Simulation summary

monoclinic NaVTeO6 in P2_1, No. 4 by DFT-HSE06 → computed band gap 3.06 eV